Relaxed structures from a DFT study of In on Ga's site at the P core of the perfect 60° dislocation in GaP (F-43m)

They can include metastable forms and reference structures, such as a clean host or a free molecule. Learned potentials proposed many of the starting structures, and made any amorphous part.

The defect in the dipole's cell (Ga287InP288, charge +2), relaxed in r2SCAN:
576
Lattice="18.2202 -18.9769 -0.8794 21.7806 18.9769 0.4988 0 0 15.4207" pbc="T T T"
P 23.836 -0.402 -0.204
P 22.109 -3.547 0.019
Ga 17.609 -2.75 0.005
Ga 24.328 -2.743 0.021
Ga 22.276 -5.915 0.138
P 15.456 -3.589 0.084
P 19.878 -16.205 0.165
Ga 15.511 -15.416 0.226
Ga 22.155 -15.377 0.183
P 22.3 -13.008 0.22
Ga 24.572 -12.252 0.246
Ga 17.866 -12.238 0.235
P 17.903 -9.875 0.24
P 24.62 -9.858 0.225
Ga 20.115 -9.069 0.206
P 20.057 -6.703 0.153
P 26.876 -6.628 0.206
Ga 15.626 -5.944 0.203
P 29.164 -3.28 0.184
P 15.656 -13.057 0.283
Ga 13.522 -9.122 0.335
Ga 26.873 -9.046 0.274
P 13.461 -6.789 0.332
Ga 29.132 -5.74 0.265
P 10.719 -0.7 0.33
P 11.324 -9.894 0.443
Ga 11.205 -2.968 0.384
Ga 31.627 -2.627 0.465
Ga 9.1 -6.148 0.553
P 38.916 -0.415 0.609
Ga 34.569 0.425 0.648
P 6.88 -6.791 0.661
P 9.104 -3.855 0.662
P 32.256 -0.309 0.691
Ga 4.989 -2.763 0.836
P 35.072 2.756 0.784
Ga 30.907 3.807 0.947
Ga 33.119 6.766 0.896
Ga 1.202 0.422 0.969
P 30.896 6.103 1
P 5.612 -0.463 1.126
Ga 7.894 0.357 1.133
P 8.505 2.674 1.134
P 28.75 2.999 1.104
Ga 28.664 9.869 1.097
P 10.885 5.808 1.245
Ga 26.496 6.801 1.184
P 13.135 9.107 1.249
P 26.459 9.127 1.197
Ga 10.918 3.364 1.288
P 24.333 5.952 1.303
Ga 13.132 6.688 1.308
P 19.875 9.088 1.329
Ga 15.393 9.894 1.311
Ga 22.091 9.889 1.297
P 15.456 12.283 1.31
P 22.149 12.251 1.32
Ga 17.729 13.044 1.342
Ga 24.364 13.065 1.276
P 24.539 15.425 1.347
Ga 24.457 3.603 1.368
P 17.694 5.929 1.375
Ga 19.914 6.723 1.362
P 17.931 15.412 1.395
Ga 20.221 16.219 1.391
P 15.621 2.748 1.453
P 22.306 2.76 1.465
Ga 17.838 3.562 1.465
P 13.863 -0.487 1.609
P 20.503 -0.408 1.714
P 27.151 -0.331 1.717
Ga 16.016 0.395 1.653
Ga 22.679 0.415 1.685
Ga 20.935 -2.754 1.92
P 18.745 -3.555 1.953
P 25.565 -3.497 1.992
Ga 14.35 -2.802 2.003
Ga 27.824 -2.644 2.041
Ga 29.073 0.868 1.96
P 16.552 -16.227 2.14
Ga 18.796 -15.399 2.102
Ga 21.186 -12.218 2.144
P 21.235 -9.85 2.138
Ga 23.475 -9.067 2.14
P 16.736 -6.728 2.131
P 23.439 -6.688 2.082
Ga 18.926 -5.917 2.073
Ga 25.677 -5.878 2.109
P 18.954 -13.032 2.154
Ga 14.602 -12.247 2.222
P 14.617 -9.907 2.244
P 27.995 -9.898 2.219
Ga 16.806 -9.085 2.172
P 30.266 -6.601 2.222
Ga 12.373 -6.063 2.286
P 12.274 -3.744 2.276
Ga 10.225 -9.183 2.398
P 10.202 -6.876 2.446
Ga 32.559 -5.875 2.353
P 32.72 -3.489 2.398
Ga 35.072 -2.747 2.45
Ga 37.873 0.407 2.545
Ga 5.84 -5.996 2.619
Ga 8.144 -2.982 2.628
P 35.586 -0.413 2.563
P 5.941 -3.66 2.722
Ga 31.37 0.69 2.66
Ga 34.108 3.635 2.728
P 31.905 2.96 2.843
P 34.181 5.962 2.797
P 2.209 -0.393 2.906
Ga 4.484 0.431 2.95
P 8.803 -0.724 3.029
P 5.008 2.768 2.989
Ga 7.349 3.508 3.044
Ga 29.802 6.822 2.951
P 29.771 9.131 3.001
Ga 27.648 3.753 3.053
P 7.461 5.897 3.065
P 27.606 6.064 3.093
Ga 9.745 6.651 3.147
Ga 25.374 9.901 3.142
Ga 23.224 6.737 3.235
P 16.517 9.09 3.247
P 23.18 9.091 3.217
Ga 12.007 9.943 3.156
P 25.409 12.243 3.186
P 12.164 2.625 3.255
P 25.565 2.805 3.299
Ga 14.404 3.516 3.338
P 14.299 5.902 3.257
P 21.032 5.926 3.294
Ga 16.541 6.71 3.289
Ga 18.758 9.875 3.256
P 18.824 12.245 3.268
Ga 21.063 13.045 3.255
P 21.26 15.409 3.316
Ga 23.501 16.241 3.285
Ga 12.612 0.264 3.431
P 18.99 2.759 3.416
Ga 21.181 3.567 3.379
P 17.16 -0.412 3.632
Ga 19.346 0.407 3.61
Ga 25.97 0.483 3.598
P 23.834 -0.405 3.651
P 15.468 -3.592 3.946
P 22.106 -3.55 3.877
Ga 17.617 -2.753 3.864
Ga 24.326 -2.746 3.878
P 19.852 -16.198 4.03
Ga 22.127 -15.383 4.03
P 20.053 -6.704 4.012
Ga 22.273 -5.918 3.995
P 29.165 -3.282 4.038
Ga 15.513 -15.415 4.083
P 15.652 -13.054 4.143
P 22.291 -13.015 4.07
Ga 17.865 -12.242 4.09
Ga 24.559 -12.247 4.097
P 17.899 -9.877 4.098
P 24.615 -9.857 4.079
Ga 20.112 -9.071 4.064
Ga 26.871 -9.053 4.124
P 26.875 -6.633 4.059
Ga 15.633 -5.948 4.062
Ga 29.131 -5.743 4.119
Ga 13.534 -9.154 4.189
P 13.483 -6.828 4.183
Ga 11.192 -2.97 4.205
P 10.672 -0.701 4.205
P 11.339 -9.934 4.29
Ga 31.63 -2.627 4.32
Ga 9.101 -6.18 4.396
P 6.88 -6.818 4.516
P 9.104 -3.887 4.493
P 38.894 -0.414 4.469
P 32.261 -0.308 4.546
Ga 34.576 0.427 4.506
Ga 4.961 -2.761 4.649
P 35.071 2.761 4.641
Ga 33.125 6.735 4.747
Ga 7.801 0.315 4.844
Ga 1.163 0.435 4.835
Ga 30.907 3.797 4.8
P 5.49 -0.432 4.873
P 30.896 6.091 4.852
P 8.465 2.631 4.977
P 28.749 2.992 4.957
Ga 26.494 6.791 5.038
Ga 28.664 9.846 4.953
Ga 10.881 3.329 5.122
P 10.872 5.782 5.099
P 13.128 9.095 5.104
P 26.456 9.116 5.051
Ga 24.352 13.058 5.125
Ga 24.456 3.598 5.222
P 17.685 5.919 5.23
P 24.33 5.946 5.158
Ga 13.12 6.672 5.16
Ga 19.906 6.716 5.216
P 19.867 9.081 5.183
Ga 15.387 9.886 5.166
Ga 22.084 9.883 5.15
P 22.139 12.246 5.173
P 15.45 12.277 5.166
Ga 17.723 13.04 5.199
P 24.521 15.418 5.197
P 15.603 2.734 5.306
P 22.305 2.755 5.319
Ga 17.827 3.551 5.32
P 17.92 15.409 5.255
Ga 20.203 16.219 5.254
P 13.788 -0.5 5.511
Ga 15.971 0.38 5.523
Ga 22.679 0.411 5.541
P 20.504 -0.411 5.57
P 27.151 -0.336 5.57
P 18.74 -3.556 5.818
P 25.565 -3.501 5.846
Ga 20.933 -2.758 5.78
Ga 29.074 0.861 5.809
P 23.438 -6.692 5.937
Ga 18.924 -5.917 5.933
Ga 14.363 -2.804 5.862
Ga 27.824 -2.648 5.895
P 16.548 -16.226 6.002
Ga 18.789 -15.396 5.971
P 18.951 -13.032 6.014
Ga 21.187 -12.229 6.001
P 21.235 -9.857 5.993
Ga 16.802 -9.086 6.032
Ga 23.474 -9.072 5.997
P 16.732 -6.728 5.996
Ga 25.677 -5.883 5.962
Ga 14.598 -12.243 6.087
P 14.61 -9.901 6.119
P 27.992 -9.9 6.071
P 30.265 -6.603 6.076
Ga 12.384 -6.112 6.122
P 12.302 -3.793 6.064
Ga 10.235 -9.236 6.236
Ga 32.557 -5.876 6.208
P 10.22 -6.94 6.265
P 32.719 -3.49 6.255
Ga 35.07 -2.746 6.311
Ga 8.091 -3.073 6.432
P 35.588 -0.412 6.426
Ga 37.878 0.408 6.416
Ga 5.823 -6.018 6.457
P 5.888 -3.677 6.545
Ga 31.368 0.691 6.514
Ga 34.107 3.638 6.59
P 31.903 2.961 6.701
P 34.177 5.966 6.666
P 8.587 -0.774 6.804
P 2.189 -0.391 6.76
Ga 4.45 0.443 6.762
P 4.989 2.773 6.837
Ga 29.801 6.803 6.804
Ga 7.324 3.512 6.873
Ga 27.647 3.744 6.908
P 7.453 5.899 6.911
P 27.604 6.054 6.947
P 29.772 9.108 6.853
Ga 9.737 6.65 6.994
Ga 12.005 9.941 7.009
Ga 25.367 9.89 6.993
P 25.394 12.231 7.035
P 12.131 2.621 7.128
P 14.29 5.891 7.112
P 21.029 5.922 7.147
Ga 16.537 6.703 7.144
Ga 23.222 6.732 7.089
P 16.513 9.084 7.102
P 23.174 9.085 7.069
Ga 18.756 9.872 7.112
P 18.822 12.242 7.124
Ga 21.062 13.044 7.112
Ga 23.5 16.241 7.141
P 25.564 2.801 7.154
Ga 14.402 3.506 7.197
Ga 21.181 3.564 7.232
P 21.258 15.409 7.172
P 18.99 2.756 7.268
Ga 12.626 0.304 7.4
P 17.155 -0.414 7.485
P 23.838 -0.408 7.504
Ga 19.344 0.405 7.462
Ga 25.972 0.48 7.453
P 22.11 -3.552 7.732
Ga 17.606 -2.754 7.729
Ga 24.329 -2.748 7.732
Ga 22.276 -5.919 7.849
P 15.448 -3.587 7.817
P 19.859 -16.199 7.894
Ga 15.51 -15.415 7.943
Ga 22.136 -15.394 7.9
P 22.296 -13.023 7.93
Ga 17.863 -12.24 7.948
P 24.617 -9.863 7.935
Ga 20.113 -9.07 7.915
P 20.056 -6.704 7.865
P 26.875 -6.633 7.913
Ga 15.621 -5.946 7.925
P 29.163 -3.283 7.893
P 10.518 -0.899 7.858
P 15.652 -13.056 8.001
Ga 24.563 -12.257 7.957
P 17.901 -9.877 7.954
Ga 26.87 -9.053 7.978
Ga 29.131 -5.743 7.973
Ga 11.197 -3.168 7.985
Ga 13.519 -9.127 8.063
P 13.457 -6.791 8.072
P 11.325 -9.909 8.171
Ga 9.105 -6.317 8.21
P 9.108 -4.047 8.229
Ga 31.625 -2.628 8.175
P 6.866 -6.851 8.349
P 38.917 -0.413 8.338
P 32.253 -0.308 8.402
Ga 34.565 0.427 8.36
Ga 4.964 -2.768 8.49
P 35.069 2.76 8.5
Ga 33.121 6.754 8.617
P 5.451 -0.42 8.68
Ga 1.203 0.43 8.72
Ga 7.68 0.394 8.665
Ga 30.908 3.802 8.66
P 30.895 6.097 8.715
P 8.443 2.662 8.816
P 28.749 2.997 8.816
Ga 28.652 9.818 8.8
Ga 26.489 6.781 8.892
P 26.445 9.102 8.903
Ga 10.89 3.372 9
P 10.868 5.805 8.955
P 24.326 5.941 9.012
Ga 13.127 6.681 9.017
P 13.13 9.101 8.958
P 19.872 9.084 9.038
Ga 15.391 9.89 9.021
Ga 22.088 9.886 9.005
P 22.144 12.248 9.029
P 15.453 12.28 9.021
Ga 24.357 13.06 8.978
Ga 24.456 3.594 9.077
P 17.691 5.924 9.084
Ga 19.912 6.719 9.07
Ga 17.727 13.043 9.056
P 17.928 15.411 9.113
P 24.525 15.422 9.053
Ga 20.216 16.221 9.117
P 15.616 2.745 9.161
P 22.304 2.754 9.173
Ga 17.84 3.557 9.172
P 13.786 -0.478 9.387
P 20.51 -0.413 9.418
P 27.153 -0.333 9.426
Ga 15.984 0.394 9.371
Ga 22.684 0.41 9.392
Ga 20.936 -2.759 9.632
P 18.745 -3.559 9.669
P 25.567 -3.499 9.701
Ga 14.318 -2.804 9.725
Ga 29.073 0.866 9.67
Ga 18.793 -15.395 9.832
Ga 21.185 -12.214 9.849
P 21.236 -9.848 9.844
P 16.735 -6.73 9.847
P 23.441 -6.69 9.792
Ga 18.927 -5.921 9.786
Ga 25.679 -5.88 9.817
Ga 27.825 -2.646 9.751
P 9.333 -0.905 9.763
P 16.55 -16.226 9.858
P 18.953 -13.03 9.869
Ga 14.599 -12.243 9.942
P 27.995 -9.888 9.927
Ga 16.804 -9.087 9.886
Ga 23.478 -9.069 9.851
P 30.266 -6.598 9.931
P 14.613 -9.902 9.971
Ga 12.346 -6.035 10.013
P 12.21 -3.689 10.004
Ga 10.223 -9.182 10.125
Ga 32.559 -5.873 10.063
P 32.718 -3.488 10.109
Ga 8.245 -3.083 10.134
P 10.185 -6.87 10.172
Ga 35.068 -2.746 10.164
Ga 5.859 -5.992 10.292
P 6.003 -3.646 10.338
P 35.579 -0.412 10.276
Ga 37.863 0.41 10.262
Ga 31.367 0.691 10.373
Ga 34.105 3.639 10.447
P 34.178 5.967 10.525
P 2.264 -0.393 10.642
P 31.903 2.962 10.558
Ga 4.577 0.419 10.664
P 5.016 2.769 10.71
Ga 7.346 3.506 10.748
Ga 29.802 6.822 10.666
P 29.768 9.132 10.717
Ga 27.649 3.754 10.766
P 7.466 5.896 10.777
P 27.606 6.064 10.805
Ga 25.38 9.905 10.847
Ga 9.745 6.667 10.86
Ga 23.228 6.74 10.944
P 23.186 9.095 10.924
Ga 12.01 9.949 10.865
P 25.424 12.251 10.881
P 12.18 2.692 10.981
P 25.566 2.806 11.01
P 14.31 5.922 10.968
P 21.036 5.93 11.002
Ga 16.554 6.721 10.999
P 16.524 9.099 10.957
Ga 18.766 9.881 10.967
P 18.832 12.251 10.979
Ga 21.074 13.05 10.969
P 21.281 15.414 11.032
Ga 23.53 16.245 11.011
P 18.996 2.762 11.124
Ga 14.437 3.544 11.052
Ga 21.187 3.57 11.087
P 17.174 -0.41 11.324
Ga 12.624 0.369 11.252
Ga 19.358 0.41 11.307
Ga 25.974 0.484 11.309
P 23.839 -0.405 11.359
P 22.111 -3.551 11.587
Ga 17.607 -2.753 11.572
Ga 24.33 -2.746 11.587
P 10.454 -0.615 11.591
P 19.871 -16.201 11.749
Ga 22.145 -15.357 11.744
P 20.058 -6.706 11.721
Ga 22.277 -5.918 11.704
P 15.45 -3.59 11.654
P 29.165 -3.279 11.749
Ga 15.51 -15.414 11.797
P 22.296 -12.994 11.774
Ga 17.866 -12.239 11.803
Ga 24.57 -12.245 11.813
P 17.903 -9.876 11.808
P 24.621 -9.854 11.79
Ga 20.116 -9.072 11.773
Ga 26.874 -9.045 11.836
P 26.877 -6.627 11.769
Ga 15.625 -5.947 11.772
Ga 29.133 -5.739 11.829
P 15.655 -13.055 11.855
Ga 13.521 -9.126 11.908
P 13.46 -6.791 11.91
P 11.328 -9.905 12.027
Ga 11.121 -2.914 11.964
Ga 31.627 -2.626 12.031
Ga 9.078 -6.102 12.106
P 6.871 -6.778 12.223
P 9.027 -3.779 12.187
P 38.898 -0.413 12.175
Ga 34.568 0.427 12.217
Ga 5.104 -2.754 12.309
P 32.256 -0.308 12.258
P 5.939 -0.484 12.362
P 35.07 2.76 12.355
Ga 1.172 0.427 12.544
Ga 30.906 3.805 12.516
Ga 33.12 6.758 12.471
P 30.895 6.101 12.57
Ga 8.401 0.365 12.7
P 8.581 2.721 12.674
P 28.748 2.999 12.672
Ga 26.498 6.804 12.749
Ga 28.665 9.877 12.663
P 10.9 5.854 12.815
P 13.141 9.121 12.814
P 26.461 9.131 12.762
Ga 24.389 13.076 12.829
Ga 10.957 3.44 12.865
Ga 24.46 3.605 12.932
P 17.698 5.935 12.94
P 24.335 5.954 12.868
Ga 13.149 6.71 12.876
Ga 19.918 6.728 12.926
P 19.881 9.093 12.894
Ga 15.399 9.901 12.877
Ga 22.099 9.895 12.86
P 15.458 12.288 12.876
P 22.167 12.259 12.881
Ga 17.731 13.047 12.909
P 24.614 15.437 12.892
P 15.626 2.759 13.018
P 22.309 2.761 13.029
Ga 17.847 3.568 13.03
P 17.928 15.413 12.964
Ga 20.214 16.219 12.964
P 13.849 -0.469 13.175
Ga 16.017 0.408 13.207
Ga 22.686 0.416 13.247
P 20.512 -0.407 13.272
P 27.151 -0.331 13.283
P 18.743 -3.556 13.519
Ga 20.935 -2.755 13.484
Ga 29.072 0.868 13.526
P 23.441 -6.689 13.648
Ga 18.927 -5.917 13.639
P 25.567 -3.497 13.558
Ga 14.338 -2.798 13.562
Ga 27.825 -2.644 13.607
P 16.552 -16.227 13.709
Ga 18.794 -15.394 13.678
P 18.956 -13.03 13.722
Ga 21.19 -12.222 13.711
P 21.239 -9.852 13.703
Ga 16.805 -9.085 13.739
Ga 23.479 -9.068 13.708
P 16.736 -6.728 13.698
Ga 25.679 -5.879 13.674
Ga 14.599 -12.24 13.793
P 14.613 -9.898 13.82
P 28.002 -9.874 13.786
P 30.269 -6.591 13.787
Ga 12.358 -6.032 13.841
P 12.242 -3.698 13.83
Ga 32.562 -5.87 13.919
Ga 10.218 -9.151 13.961
P 10.184 -6.834 14.003
P 32.721 -3.486 13.965
Ga 35.071 -2.746 14.018
P 35.586 -0.413 14.131
Ga 37.873 0.408 14.117
Ga 5.839 -5.965 14.183
Ga 8.131 -2.955 14.22
Ga 31.367 0.692 14.226
P 5.93 -3.617 14.282
Ga 34.105 3.64 14.3
P 2.196 -0.443 14.439
In 4.66 0.392 14.392
P 31.903 2.963 14.412
P 34.179 5.968 14.376
P 5.08 2.89 14.542
Ga 29.803 6.832 14.518
Ga 7.407 3.538 14.61
Ga 27.649 3.759 14.621
P 7.492 5.922 14.625
P 29.77 9.144 14.568
P 8.81 -0.714 14.698
P 27.608 6.071 14.659
Ga 9.762 6.687 14.722
Ga 25.379 9.911 14.707
Ga 12.015 9.958 14.723
P 12.182 2.655 14.827
P 14.31 5.916 14.825
Ga 23.229 6.743 14.8
P 16.523 9.097 14.812
P 23.186 9.098 14.782
Ga 18.765 9.879 14.822
P 18.831 12.247 14.832
P 25.414 12.255 14.75
Ga 21.072 13.041 14.817
Ga 23.528 16.211 14.831
P 25.567 2.81 14.866
Ga 14.423 3.532 14.911
Ga 21.187 3.572 14.943
P 21.037 5.932 14.859
Ga 16.551 6.719 14.856
P 21.278 15.4 14.872
Ga 12.655 0.299 15.018
P 18.997 2.764 14.981
P 17.176 -0.406 15.179
Ga 19.358 0.411 15.164
Ga 25.971 0.487 15.165
